Calculated properties

baddeleyite-type hafnia, Mo interstitial (Moᵢ), charge +1, spin 1/2, about C1 symmetry, nucleus: Hf with 7 O at 2.10 to 2.26 Å, 2.85 Å from the atom with the most spin by DFT-HSE06 (remark: hardly checked against measurements for such a metal; the isotropic part lacks core polarization) => A_iso(¹⁷⁷Hf) -4.70 MHz, axial hyperfine constant b of hafnium-177 with A∥ = a + 2b 0.25 MHz